[DFT-HSE06] Rb2PdHg2Cl8 in C2/m, No. 12: theoretical energy gap = 3.37 eV